PET-OMAD-S (machine-learned potential) run on KNa2Cu3P2 [#166] finished: bulk modulus K = 37 GPa
optB88-vdW run on Nb7Mo [#123] finished: volume per atom = 17.7 Å3/atom
PET-OMat-S (machine-learned potential) run on chalcopyrite Ga0.5Al0.5N, biaxial ε_∥ = -0.75%, (001) plane finished: frequency of the lowest Γ-point optical mode (negative values denote imaginary frequencies) = 211.0 1/cm, average κ_L at 300 K = 85.97 W m-1 K-1, lattice thermal conductivity perpendicular to the c axis at 300 K = 83.63 W m-1 K-1, phonon thermal conductivity along the c-axis at 300 K = 90.63 W m-1 K-1, κ_l,avg (300 K, no isotope scattering) = 90.40 W m-1 K-1
SCAN run on MgYZn2Ga [#119] (remark: doubtful: it includes the strain energy of another functional's geometry) finished: E_form = -0.46 eV/atom
hybrid DFT (HSE06) run on Ru3Zn2Si [#65], at the lattice parameters of Ru3Al2Si finished: N(E) within ~0.2 eV of E_F = 0.691 states/eV per atom
DFT (r2SCAN) run on BaSrCuSb2 [#36] finished: E_form = -0.85 eV/atom
mBEEF run on KY2F7 [#65] finished: electron effective mass = 0.64 mₑ
DFT-PBEsol run on Mg2Zr2Cd [#139] finished: E_form = -0.04 eV/atom
r²SCANh run on AgPbTeF [P4/nmm], at 1.5 GPa finished: calculated band-gap energy = 1.59 eV
vdW-DF2 run on ScNi [#221] finished: N(E) within ~0.2 eV of E_F = 0.719 states/eV per atom, mean carrier speed at the Fermi energy = 5.653 10⁵ m/s, directionally averaged bare plasma frequency = 6.042 eV, (ρλ)_avg over directions = 7.597 10⁻¹⁶ Ω m²
hybrid DFT (HSE06) run on Ba3In2P4 [#15] finished: calculated band-gap energy = 1.82 eV
PBEsol on HSE06 bands + spin-orbit coupling run on ScInAl2N4 [#12], biaxial ε_∥ = +2%, (001) plane finished: directionally averaged electron mobility at 300 K = 139.4 cm² V⁻¹ s⁻¹, 300 K electron mobility averaged within the strain plane = 177.0 cm² V⁻¹ s⁻¹, out-of-plane electron mobility at 300 K under in-plane strain = 64.41 cm² V⁻¹ s⁻¹, μ_h (300 K, directional average) = 58.54 cm² V⁻¹ s⁻¹, average μ_h in the strain plane at 300 K = 58.42 cm² V⁻¹ s⁻¹, p-type carrier mobility at 300 K, perpendicular to the plane of applied strain = 58.77 cm² V⁻¹ s⁻¹
hybrid DFT (HSE06) run on Hf6Sc2In [Immm] finished: calculated band-gap energy = 0.00 eV
HISS run on In2BiSbTe4 [#10] finished: calculated minimum direct energy gap = 0.197 eV
MACE-MPA-0 (machine-learned potential) run on MgZn5S3Se3 [P3m1] finished: C44 = 20.06 GPa, ν_VRH = 0.318, longitudinal acoustic velocity (polycrystalline average) = 4.694 km/s, S-wave velocity of the polycrystalline material = 2.426 km/s, Debye temperature from elastic constants = 286.3 K
hybrid DFT (HSE06) run on CoBi2O6 [#162], under uniaxial strain of +2.4% in the [0001] direction, other dimensions fixed (remark: doubtful) finished: calculated band-gap energy = 1.13 eV